DFT results

r2SCAN run on gallium(III) nitride (space group P63mc, No. 186), (0001) I1 intrinsic stacking fault (remark: not checked against measurements) finished: fault energy = 25.1 mJ/m², fault energy before relaxation = 25.4 mJ/m²
r²SCAN-D4//ωB97X-D3(BJ) run on gaseous Ru(C6H6)(C4H6), name: (benzene)(butadiene)ruthenium (remark: not checked against measurements; the ion is at best metastable) finished: adiabatic electron affinity = -0.42 eV, anion vertical detachment energy = 0.32 eV
CCSD(T)//ωB97X-D3(BJ) run on gas-phase dissociative ionization e⁻ + InHEt → InEt⁺ + H + 2 e⁻ (remark: not checked against measurements) finished: thermochemical threshold energy at 0 K = 8.38 eV
B3LYP-D4/C-PCM run on Ta–O bond cleavage in TaO(OH)2-OTaO(OH)2 (Ta2O5 cluster model) by two HF molecules in aqueous solution, pathway with the new ligand coordinating to the metal first, 3 additional explicit waters, preformed etchant complex at 1 mol/L (remark: this method missed its lab check; the metal has fewer neighbors than in many solids, so may react far more easily than its film; the metal may hold too few waters; ωB97M-V's barriers on metals are below measured ones; forms with a further bridge, which can be much lower, were left out) finished: Gibbs energy rise at 25 °C (between the two points that set ωB97M-V's barrier) = 75.0 kJ/mol
HSE06 (relaxed in HSE06) run on N on O's site in amorphous In-Ga-Zn oxide (In:Ga:Zn = 2:1:1), at an O site originally bonded to Ga at 1.83 Å, Ga at 1.84 Å, Zn at 2.03 Å, Fermi level at the conduction band minimum, against ½N2 and ½O2 (remark: a learned potential made the glass; not checked against measurements, and a related check on crystals missed; one site in one model) finished: formation energy (charge +1) = 5.46 eV, formation energy (charge 0) = 4.78 eV, formation energy (charge -1) = 3.85 eV
optB88-vdW//rev-vdW-DF2 run on Al(acac)Cl adsorbed on Al/Co-terminated CoAl(110), acac: acetylacetonate (remark: the same calculation in rev-vdW-DF2 missed its lab check; the program warned about an electronic state) finished: formation energy (against Al(s), CH4(g), H2O(g), HCl(g) and H2(g)) = 0.05 eV
PBE0-D3(BJ)//ωB97X-D3(BJ) run on gas-phase reaction HN(CH3)2 + cyclo[CH2SiH2CH2SiH2] → CH3N(CH3)SiH2CH2SiH2CH3, second reactant: a molecular model of a carbosilane ring of two Si; surface modeled: a low-k organosilicate (remark: not checked against measurements) finished: reaction enthalpy at 298 K = -131.2 kJ/mol
rev-vdW-DF2 run on SiH2Cl2 adsorbed on Si-terminated CoSi2(111) precovered with 16.1 Si per nm², 1.12 nm² cell (remark: this method missed its lab check on clean surfaces) finished: adsorption energy (negative if bound) = -0.33 eV, change in adsorption energy from the clean surface (positive if weaker) = 0.02 eV
r²SCAN+rVV10 run on 180° domain boundary on (10-10) in wurtzite Al0.750Lu0.250N, inversion boundary IDB* with zigzag structure, one sample of random alloy disorder on 216 sites finished: lattice constant a (of a single domain) = 3.264 Å, lattice constant c (of a single domain) = 5.065 Å
HSE06 run on polar orthorhombic ZrO2 (space group 29) with cation-site Gd at 18.8% and compensating O vacancies on 4.69% of the O sublattice, fully relaxed, single Zr26Gd6O61 SQS (remark: not checked against measurements; the polar phase is strongly distorted; a more distorted form of the stress-free polar phase is lower) finished: mean optical permittivity = 4.50
r²SCAN+rVV10 run on antipolar orthorhombic Pbca HfO2, film constrained in plane to the (111) net of the polar phase, biaxially strained by -2%, in its own energetically favored orientation finished: volume per cation site = 32.18 Å³, mean in-plane stress (positive if tensile) = -8.4 GPa
r²SCAN on r²SCAN+rVV10 geometries run on bare Co(0001) slab, surface Co atom (bonded to H and 9 Co, and to Si of the adsorbate; 0.1 Å above the adsorbate-free surface's top heavy atom) beside reacted SiH(NMe2)3 (split into C6H18N3Si (on Co) and H (on Co)), coverage 1.19 × 10¹⁴ cm⁻² (remark: other products may be lower) finished: Bader charge of Co (ground state) = -0.14 e, Bader charge of Co (with the core hole, counting its charge) = -0.19 e, local spin moment of Co (ground state) = 1.43 μB, local spin moment of Co (with the core hole) = 0.21 μB
rev-vdW-DF2//r²SCAN+rVV10 run on bare C54-TiSi2(001), reaction Hf(OtBu)4 → Hf(OtBu)3* + OtBu* (Hf(OtBu)4 = tetrakis(tert-butoxo)hafnium), 1.57 nm² cell (remark: not checked against measurements; the slab has a lower form) finished: reaction energy (from the separated reactants to the adsorbed products, with the surface annealed) = -3.20 eV
r²SCAN-D4//PBE0-D3(BJ) run on the gas-phase reaction Bi(OH) → Bi + OH (remark: not checked against measurements) finished: bond dissociation enthalpy at 298 K = 262.4 kJ/mol
ωB97M-V//ωB97X-D3(BJ) run on gas-phase reaction e + MoO2Cl2(AsH3) → MoO2Cl(AsH3) + Cl⁺ + 2e (remark: not checked against measurements) finished: thermochemical threshold energy at 0 K = 16.24 eV
PBEsol ΔSCF on r²SCAN+rVV10 geometries run on amorphous SiO2 surface with OH at an areal density of 4.1 nm⁻², C atom (in a molecule with no bond to the surface; bonded to H and 2 C; one of 5 alike) of intact adsorbed aniline, coverage 0.69 × 10¹⁴ cm⁻² (remark: its lab check passed, but had no case like this; one small patch, and a learned potential made the glass; the surface is metastable, as it has a lower form) finished: core-level C 1s binding energy (from the vacuum level of the adsorbate-free surface, calibrated to one measured line) = 289.99 eV